Task: estimate the r²SCANh result for a neutral vacant cesium site (VCs) (next to 7 Au) in Cs4Au3Ag (space group #25) (32-atom cell) (remark: doubtful).
Answer: total spin magnetic moment of the cell 1 μ_B